Computed values

r2SCAN run on Co1 Ga3 (Cmcm) finished: shear modulus μ = 54.6 GPa, E = 141 GPa, transverse contraction ratio = 0.29, ρ = 7.81 g/cm^3, B = 108 GPa, universal anisotropy index A^U = 1.7
r2SCAN run on Ca3Ga2Ge4O14 (C2) finished: average volume per atom = 12.2 Å^3/atom